LiSrBiMoO6 (Pna21) | r2SCAN | formation energy -2.25 eV per atom
NH4CsAg2Cd2I8 (P222) | r2SCAN+rVV10 | formation energy -0.66 eV per atom
Sc2FeRu2Al (Cmcm) | r2SCAN | formation energy -0.50 eV per atom
Cs2PbW3O12 (P-3c1) | r2SCAN | formation energy -2.06 eV per atom
SiB31P32H (R3m), NM calculation | r2SCAN+rVV10 | formation energy -0.42 eV per atom
iron orthotantalate (Pmma) | r2SCAN+U | formation energy -2.51 eV per atom
Ca2SnSb(SO4)6 (R3), NM calculation | r2SCANh | formation energy -1.75 eV per atom
Ca4HfO4 (P4/nmm) | r2SCAN | formation energy -2.79 eV per atom
Lu2CoMnO6 (P21/c) | HSE06 | formation energy -2.68 eV per atom
Sn8W8O33 (P1) | r2SCAN+U | formation energy -1.95 eV per atom
Sc6Ta3C8 (P-31m) | r2SCAN | formation energy -0.74 eV per atom
γ′-Cu3Al | r2SCAN | formation energy -0.20 eV per atom [measured: Cu3Al (phase not stated): formation enthalpy = -16.8 kcal/mol, or -0.182 eV/atom (298 K)]